Compound, Space group, Case, Theory, Remark, Result
InP, "F-43m, No. 216", "Mn_In at the (111) intrinsic stacking fault, charge -1", PBEsol on rescaled r²SCAN geometries (VASP), not checked against measurements; uncertain by about 0.005 eV from the potential step across the fault, "segregation energy (on the site nearest the fault plane, negative if bound, from the side of the polar fault on which the guest's energy is lower) 0.031 eV; segregation energy (on the lowest site near the fault, negative if bound, from the side of the polar fault on which the guest's energy is lower) 0.008 eV"
HfN, Fm-3m, Cl on N's site at the coherent twin boundary through the cations on (111), RPBE on r²SCAN geometries, not checked against measurements; the reference site may not be converged, "segregation energy (on the site nearest the fault plane, negative if bound) -0.178 eV"
BP, F-43m, "N on P's site at the coherent twin boundary on (111), a rotation twin, charge 0", r²SCAN (VASP), not checked against measurements, "segregation energy (on the site nearest the fault plane, negative if bound) 0.100 eV; segregation energy (on the lowest site near the fault, negative if bound) 0.002 eV"
substitutional H replacing one Ti atom at a depth of 0.2 Å beneath the TiN(100) surface, -, "H sits at the side of the vacancy, whose formation is included", r²SCAN+rVV10 on rescaled rev-vdW-DF2 geometries, "the same calculation in rev-vdW-DF2 missed its lab check on pure metals; reference state: run without spin, though it may be magnetic", "segregation energy (from the like site 4.2 Å deep, negative if this site is favored) -0.40 eV"
ZnS, "F-43m, No. 216", "Li_Zn at the (111) intrinsic stacking fault, charge -1", PBEsol on r²SCAN geometries, not checked against measurements, "segregation energy (on the site nearest the fault plane, negative if bound, from the side of the polar fault on which the guest's energy is lower) 0.005 eV; segregation energy (on the lowest site near the fault, negative if bound, from the side of the polar fault on which the guest's energy is lower) -0.003 eV"
SiC, "P63mc, No. 186", "Li interstitial at the (4,4) quadruple Shockley stacking fault on the (0001) plane, 4H polytype, Zhdanov numbers counted towards the Si face, charge +1", PBEsol on rescaled r²SCAN geometries (VASP), not checked against measurements; uncertain by about 0.01 eV from the potential step across the fault, "segregation energy (on the lowest site near the fault's middle, negative if bound, from the side of the polar fault on which the guest's energy is lower) 0.063 eV"
Re, "P63/mmc, No. 194", La substituting for Re at the I2 intrinsic stacking fault on (0001), PBEsol on r²SCAN geometries, not checked against measurements; the reference site may not be converged, "segregation energy (on the site nearest the fault plane, negative if bound) -0.397 eV"
Au, "Fm-3m, No. 225", In substituting for Au at the (111) coherent twin boundary, r²SCAN (VASP), not checked against measurements, "segregation energy (on the site nearest the fault plane, negative if bound) -0.038 eV"